Calculated properties

We ran linear response in PBEsol on Ag4HgPt4 (space group #139) and found that its λ is 0.13.
When As3H2Na7 (space group #139) is calculated with DFT-PBEsol, the atomic volume is 21.9 A^3/atom.
When Hf3Sb2TcZr3 (space group #189) (at: A) is calculated with a learned potential, harmonic, on a structure that the potential relaxed and DFT didn't, the MLIP-predicted lowest ω_opt(Γ) (< 0 if imaginary) is 76 cm^-1, the MLIP highest zone-center phonon frequency without the non-analytical correction is 200 cm^-1, the lowest phonon frequency at cell-doubling wavevectors from a machine-learning potential (negative if imaginary) is -18 cm^-1, the frequency of the most unstable phonon mode with a machine-learned interatomic potential (negative, or 0 if all modes are stable) is -18 cm^-1, the MLIP maximum phonon frequency is 217 cm^-1 and the frequency of the lowest phonon branch at A calculated with a machine-learned force field (negative values denote imaginary frequencies) is -18 cm^-1.
When AsGeRh (space group #31) is calculated with DFT-HSE06, the atomic volume is 16.6 A^3/atom.
When La3Ge2Cl3 (space group C2/m) is calculated with r2SCAN+rVV10, the atomic volume is 25.5 A^3/atom.
We ran anisotropic Eliashberg theory in PBEsol on AsI2Y2 (space group #164) and found that its superconducting critical temperature Tc (anisotropic Migdal–Eliashberg) is 0.0 K.
We ran r2SCAN+rVV10 with independent particles and r2SCAN+rVV10's gap, where absorption reaches 1 per μm on beta-Ga2Se3 (space group Cc) and found that its optical absorption edge taken at α = 1 μm⁻¹ is 1.85 eV.
We ran DFT-r2SCAN on Mg3O8V2 (space group #64) and found that its −ΔE_rxn with H2O(s) is 0.11 eV per molecule.
When Na3NbO4 (space group I-42m) is calculated with DFT-r2SCAN, the total (electronic + ionic) dielectric constant is 4.8.
When As2Th (space group #62) is calculated with DFT-r2SCAN, the magnetic moment per atom is 0.00 μB/atom.
We ran r2SCAN+rVV10 on CsKSe3 (space group #36) and found that its computed bandgap is 0.82 eV.
When BiCsH2Mg2 (space group #164) is calculated with r2SCAN+rVV10 with independent particles and r2SCAN+rVV10's gap, where absorption reaches 1 per μm (remark: by direct transitions alone, 0.15 eV above the indirect gap), the optical absorption edge taken at α = 1 μm⁻¹ is 1.85 eV.
When Bi2KNb3Sn2 (space group #69) is calculated with DFT-r2SCAN, the formation energy from the elements is -0.25 eV per atom.
When Ge2IrY (space group #71) is calculated with DFT-r2SCAN, the majority-minus-minority spin polarisation of the current is 0.0 %, the min. plasma freq. over all directions is 2.30 eV, the free-carrier plasma frequency along the direction where it is highest is 4.53 eV, the ρλ product is 26.1 10⁻¹⁶ Ω m², the best-axis ρλ product is 13.4 10⁻¹⁶ Ω m² and the worst-axis ρλ product is 52.6 10⁻¹⁶ Ω m².
We ran r2SCAN+rVV10 on PtRhTe2 (space group #160) and found that its magnetic moment per atom is 0.00 μB/atom.
We ran r2SCAN+rVV10 on F2H4KNa5 (space group #164) and found that its formation energy from the elements is -1.18 eV per atom.
We ran r2SCAN+rVV10 on Tl2Se2Br (space group I4/mmm) and found that its photon-energy span of the optically clear window above the lowest-lying plasmon mode is 0.00 eV, its spectral bandwidth of optical hyperbolicity is 2.09 eV, its chroma C* is 41, its CIELAB lightness is 80, its CIE a* is 0.00 and its b* color value (+ yellow, − blue) is 41.
When Ca2HoO6Ta (space group #14) is calculated with DFT-r2SCAN (remark: without LO-TO splitting), the highest phonon wavenumber at q = 0 (without LO–TO splitting) is 795 cm^-1.
When CuS2Zn (space group #164) is calculated with r2SCAN+rVV10, the formation energy from the elements is -0.45 eV per atom.
When BaLiP (space group #198) is calculated with r2SCAN+rVV10, the formation energy from the elements is -1.07 eV per atom.
When In2MgSe4 (space group #11) is calculated with DD-RSH-CAM with spin-orbit coupling, the offset of the lowest direct gap above the band gap calculated with DD-RSH-CAM is 0.00 eV.
We ran r2SCAN+rVV10 on LiTaN2 (space group R-3m) and found that its magnetic moment per atom is 0.00 μB/atom.
We ran DFT-r2SCAN on BiThTe (space group P4/nmm) and found that its atomic volume is 31.6 A^3/atom.
We ran DFT-r2SCAN on PbSnBi2 (space group R-3m) and found that its formation energy from the elements is 0.08 eV per atom.